Simulation summary

Calculations on Fe2 La1 Si2 (space group I4/mmm) with GGA-PBE yield a total magnetic moment per atom of 0.00 μB/atom.